DFT results

compound & symmetry & functional & remark & energy relative to the P21/m structure [meV/atom] \\
\hline
1T-MoTe2 & P-3m1 & r2SCAN+rVV10 & doubtful: it includes the strain energy of another functional's geometry & 174.9 \\